According to DFT-PBEsol, Cu3Rh4Ge2 [No. 164] has a bulk modulus of 216 GPa.
At the PET-MAD-S 1.6 (machine-learned potential) level, BaPbWO6 [P312] shows a bulk modulus of 82 GPa.